Within HISS, Ca4Mg (110) [No. 87] (20.3 Å thick) is found to have a DOS within ~0.2 eV of EF of 0.929 states/eV per atom.
LaRuAsO (100) [No. 129] (8.2 Å thick) was studied in DFT-LDA, where its DOS within ~0.2 eV of EF equals 0.476 states/eV per atom.